optB86b-vdW predicts that monoclinic BiSbSe₂Te in Cm, no. 8 (remark: doubtful: it includes the strain energy of another functional's geometry) has an energy of mixing from Sb2Se2Te and Bi2Se2Te in the R3m structure of 2.072 meV/atom.